First-principles data

AlN(0001)-2×2, N adatom structure, H-covered, reaction CH3(g) + H* → CH4(g) (abstraction by a radical) at a surface N adatom, 1.00 nm² cell by r²SCAN+rVV10 => Bader charge on the reacting N atom in the transition state -1.83 e, Bader charge on the reacting H atom in the transition state 0.24 e, Bader charge on the reacting C atom in the transition state -0.10 e
β-Si3N4(0001) with respective NH2 and NH surface densities of 6.0 and 6.0 nm⁻², reaction N-H* + Nb(OEt)5 → N-Nb(OEt)4* + EtOH (first ligand exchange), 1.50 nm² cell by r²SCAN+rVV10 (remark: charges from the smooth valence density) => net Bader charge of the reacting N at the TS -1.76 e, net Bader charge of the reacting H at the TS 0.57 e, net Bader charge of the reacting Nb at the TS 2.80 e, net Bader charge of the reacting O at the TS -1.21 e
GaN(0001) with 3 F per 4 outermost Ga atoms, etch step *GaF + HF(g) → *GaF-F + H (on 1 N) (HF splitting its H-F bond), at a site where one Ga atom starts bonded to F at 1.77, N at 1.95, N at 1.97, N at 1.97 Å, 1.05 nm² cell by r²SCAN+rVV10 (remark: the polar slab has an unscreened field; the saddle covers only a later part of the step) => Bader charge on the reacting N atom in the transition state -1.68 e, Bader charge on the reacting Ga atom in the transition state 1.81 e, Bader charge on the reacting F atom in the transition state -0.71 e, Bader charge on the reacting H atom in the transition state 0.60 e